DFT results

Al at the Σ13 (31-40)[0001] symmetric tilt grain boundary in hcp Ru, one solute atom per 0.83 nm² / r2SCAN meta-GGA (remark: only its sign was checked against measurements; the host has moments that may be an artifact) / Rice-Wang change in work of separation per solute atom, solute left in its as-cleaved position (negative if embrittling): -0.39 eV / solute-induced change in work of separation, without solute migration to a more stable surface site: -0.08 J/m2
reaction IrCp(CO)* → Ir(CO)* + (Cp)* on Ir(211) / optB88-vdW//rev-vdW-DF2 (remark: the same calculation in rev-vdW-DF2 missed its lab check; no saddle, as the path falls straight to the products) / E_max(proposed path) − E(adsorbed reactant): 0.36 eV
CO adsorbed on H-terminated Si(100)-(2×1) with one H per dimer atom, adsorbed without dissociation, 0.85/nm² / CCSD(T)-corrected RPA+rSE//r²SCAN+rVV10 (remark: not checked against measurements; at best metastable, as a reacted form is lower in r2SCAN+rVV10) / E_slab+ads − E_slab − E_ads,free: -0.13 eV
amorphous HfO2 with 6.7 OH per nm², reaction O-[C3H9Si]* + Hf(MeCp)2Me(OMe) → O-Hf(MeCp)2(OMe)* + [C3H9Si]Me (Hf(MeCp)2Me(OMe) = methoxo(methyl)bis(methylcyclopentadienyl)hafnium) at a full inhibitor layer of (dimethylamino)trimethylsilane (bound by SiMe3(NMe2) + H* → SiC3H9* + C2H7N; 2.5 per nm²), less one molecule per cell,, 1.19 nm² cell / r²SCAN+rVV10 (remark: not checked against measurements; an unconfirmed saddle; one patch of a glass that a learned potential made) / apparent barrier (transition state vs. separated reactants): 1.88 eV / ETS − EIS, with the adsorbed state as initial state (IS): 3.01 eV
nitrogen-doped polar orthorhombic ZrO₂ (space group Pca2_1), N on 3.12% of anion sites, compensating V_O on 1.56% of O sites, single-domain (001)-oriented film, -2% biaxial strain, Zr₃₂O₆₁N₂ supercell, axis 1 along the long axis, axis 3 along the polarization referenced to fluorite / DFT (PBEsol) (remark: not checked against measurements; functionals disagree widely) / piezoelectric tensor element e33: -0.55 C/m²
amorphous oxide with a metal composition of In:Ga:Zn = 4:2:3, O atom (bonded to 2 In and 1 Ga; 3.41 Å from the defect) at an O vacancy holding one H (charge +1; as H on metal; the missing O was bonded to 3 In; nearest metals In at 2.0 Å, In at 2.5 Å, Zn at 2.8 Å, In at 2.9 Å and In at 3.3 Å) / r2SCAN meta-GGA (remark: not checked against measurements; a learned potential made the glass; without the cell's charged background, about 0.2 eV higher per unit of positive charge; with the core hole its sign may differ) / O 1s BE shift (initial state only) vs. mean O BE of the defect-free film: 0.15 eV / defect-induced initial-state shift in the O 1s binding energy of the same atom: 0.03 eV
amorphous InGaZnO4 (cooled at 270 K/ps), In atom (with a share of the trapped electrons; neighbours O at 2.20, 2.23 and 2.25 Å; nearest metal Zn at 2.69 Å; 4.03 Å from the defect) at interstitial H (charge -1; as a hydroxyl; nearest metals Zn at 2.5 Å, Ga at 2.8 Å, In at 2.9 Å, Zn at 3.0 Å and Ga at 3.1 Å) / r²SCAN ΔSCF (remark: not checked against measurements; a learned potential made the glass; metals trap two of the electrons, and in HSE06 such forms are almost never as stable as charge +1; includes a lasting rearrangement of the glass; without the cell's charged background, about 0.2 eV higher per unit of positive charge) / EB(In 3d) − ⟨EB(In 3d, defect-free film)⟩: -0.23 eV
splitting of adsorbed cyclo[CH(SiH)CHCHCHCH] into adsorbed Cp and adsorbed SiH on the Si-terminated (10-12) facet of NbSi₂ / harmonic transition-state theory on optB88-vdW//rev-vdW-DF2 (remark: the same calculation in rev-vdW-DF2 missed its lab check on barriers) / base-10 logarithm of the forward reaction rate constant in s⁻¹ at 200 °C: 9.5 / base-10 logarithm of the forward reaction rate constant in s⁻¹ at 300 °C: 10.4 / base-10 logarithm of the forward reaction rate constant in s⁻¹ at 400 °C: 11.0 / 300 °C reverse rate constant per site at unit coverages, log10(k/s⁻¹): 7.8